With PET-MAD-S 1.6 (machine-learned potential), we obtain for SnZn₂GeN₄ (space group #7) (+1.5% uniaxial strain along [001]) an elastic strain energy of 1.868 meV/atom and an applied uniaxial stress (σ > 0 for tension) of 3.306 GPa.
Calculations on a sheet of ZrTiS2Se2 (+1% uniaxial strain along a shortest lattice vector) with DFT (PBE) yield an elastic strain energy of 0.616 meV/atom and a uniaxial stress as force per unit width (positive for tension) of 0.619 N/m.
With DFT (PBEsol), we obtain for Sn4GeSi3 (space group Pmm2) (-1.2% biaxial strain in the (010) plane) an elastic strain energy of 2.720 meV/atom and a mean in-plane stress (negative in compression) of -1.350 GPa.
With PET-OMat-S (machine-learned potential), we obtain for Cr₅Te₈ (space group #164) (+2% biaxial strain in the (0001) plane) an elastic strain energy of 4.471 meV/atom and a mean in-plane stress (negative in compression) of 1.405 GPa.